Relaxed structures from a DFT study of Sc on Hf's site next to Sr on Hf's site in HfZrO4 (Pc); polar orthorhombic phase, Hf and Zr in alternate (001) planes

They can include metastable forms, forms that only their symmetry keeps from distorting, and reference structures, such as a clean host or a free molecule. Many lattices were held, and may come from another functional. Learned potentials proposed many of the starting structures, and made any amorphous part.

A supercell with the defect (22 Hf, 96 O, 1 Sc, 1 Sr and 24 Zr atoms, charge -1), relaxed in r2SCAN:
144
Lattice="-5.2731 -10.1022 5.0861 -5.25 5.0511 -10.1482 5.2808 -5.0511 -10.1641" pbc="T T T"
Zr -0.142 -1.228 -17.742
O -1.265 -4.787 -16.56
O -1.397 0.19 -16.446
O -0.693 -2.178 -15.885
Sr -2.621 -6.48 -15.227
Hf 0.161 -3.928 -15.229
Hf -2.441 -1.183 -15.202
O -3.818 -0.145 -13.958
O -3.975 -5.127 -13.887
O -1.17 -4.841 -13.905
O -1.198 0.195 -13.932
O -4.461 -7.845 -13.418
O 0.704 -2.885 -13.4
O -4.55 -2.798 -13.438
O -1.935 -2.15 -13.387
O -1.847 -7.297 -13.088
Zr -5.407 -6.18 -12.703
Zr -0.157 -6.237 -12.668
Zr -2.767 -3.891 -12.72
Zr 2.478 -3.876 -12.688
Zr -0.145 -1.197 -12.685
Zr -2.775 1.213 -12.684
Zr -2.818 -8.966 -12.637
O -4.048 -10.305 -11.364
O -1.382 -9.93 -11.402
O -4.002 -5.258 -11.384
O 1.227 -5.234 -11.396
O 3.82 -4.891 -11.397
O -1.396 -4.839 -11.38
O -4.026 -0.145 -11.392
O -1.415 0.214 -11.383
O -5.977 -7.255 -10.879
O 1.926 -2.856 -10.87
O -3.333 -2.839 -10.892
O -5.971 -2.185 -10.874
O -3.394 2.319 -10.916
O -3.342 -7.957 -10.766
O -0.701 -2.173 -10.839
O -0.654 -7.193 -10.723
Hf -2.438 -6.24 -10.153
Hf -5.027 -3.856 -10.173
Hf 0.175 -3.88 -10.155
Hf -2.464 -11.286 -10.146
Hf -5.102 -8.939 -10.121
Hf 0.198 -8.923 -10.137
Hf 2.784 -6.244 -10.14
Hf -2.442 -1.169 -10.147
Hf -5.089 1.185 -10.138
O -3.84 -10.311 -8.866
O -1.218 -9.896 -8.898
O -3.832 -5.255 -8.88
O 1.398 -5.25 -8.885
O -6.436 -4.871 -8.939
O -1.211 -4.845 -8.876
O -3.812 -0.173 -8.89
O -6.458 0.156 -8.931
O -1.193 0.194 -8.871
O 3.959 -4.947 -8.799
O -1.941 -12.281 -8.354
O 3.337 -7.283 -8.356
O -7.191 -7.211 -8.36
O -4.526 -2.874 -8.393
O -7.205 -2.153 -8.353
O -4.601 -7.964 -8.293
O 0.706 -7.933 -8.346
O -1.964 -7.194 -8.289
O 0.712 -2.884 -8.335
O -1.922 -2.158 -8.331
O -4.567 2.132 -8.323
Zr -7.942 -3.916 -7.796
Zr -0.172 -11.278 -7.654
Zr 2.498 -8.965 -7.578
Zr -2.799 -8.916 -7.612
Zr -5.4 -6.243 -7.601
Zr -0.156 -6.247 -7.626
Zr -2.768 -3.872 -7.62
Zr 2.461 -3.898 -7.605
Zr -5.402 -1.172 -7.602
Zr -0.139 -1.182 -7.611
Zr -2.778 1.173 -7.59
O 1.103 -10.187 -6.431
O -6.658 -4.925 -6.385
O -4.056 -10.288 -6.317
O -1.457 -9.888 -6.342
O -4.011 -5.256 -6.335
O 1.226 -5.251 -6.328
O -1.386 -4.849 -6.331
O -3.984 -0.234 -6.319
O -1.382 0.195 -6.317
O -9.192 -5.037 -6.241
O -5.908 -2.353 -5.965
O -0.679 -12.21 -5.822
O -3.362 -7.91 -5.758
O 1.922 -7.91 -5.774
O -5.988 -7.252 -5.756
O -0.725 -7.225 -5.787
O -8.833 -3.651 -5.842
O -3.288 -2.891 -5.768
O 1.908 -2.857 -5.808
O -0.699 -2.179 -5.779
O -3.363 2.184 -5.79
Hf -2.459 -11.257 -5.098
Hf -5.092 -8.934 -5.06
Hf 0.16 -8.917 -5.082
Hf -2.442 -6.226 -5.083
Hf -5.054 -3.895 -5.092
Hf 0.173 -3.879 -5.082
Hf -2.447 -1.172 -5.081
Hf -7.692 -6.202 -5.003
Sc -0.15 -13.872 -4.836
O -3.843 -10.313 -3.795
O -1.274 -9.891 -3.824
O -3.84 -5.274 -3.804
O -6.474 -4.848 -3.815
O -1.214 -4.845 -3.819
O -3.826 -0.194 -3.806
O -1.197 0.196 -3.797
O -9.163 -5.314 -3.741
O -1.854 -12.366 -3.361
O -1.947 -7.197 -3.25
O -4.536 -2.873 -3.303
O 0.677 -2.865 -3.263
O -4.583 -7.948 -3.229
O -7.196 -7.222 -3.233
O -1.914 -2.151 -3.248
Zr -2.807 -3.878 -2.556
Zr -2.792 -8.907 -2.54
Zr -5.417 -6.229 -2.522
Zr -0.146 -6.209 -2.537
Zr -0.224 -1.197 -2.523
O -1.399 -9.914 -1.278
O -4.028 -5.243 -1.266
O -1.406 -4.828 -1.27
O -4.028 -10.291 -1.244
O -3.341 -7.925 -0.682
O -5.986 -7.246 -0.691
O -3.357 -2.864 -0.744
O -0.721 -2.163 -0.704
Hf -2.446 -11.301 -0.033
Hf -5.088 -8.924 0.013
Hf -2.453 -6.198 -0.028
O -3.837 -5.245 1.239
O -3.844 -10.337 1.273
O -4.533 -7.936 1.813
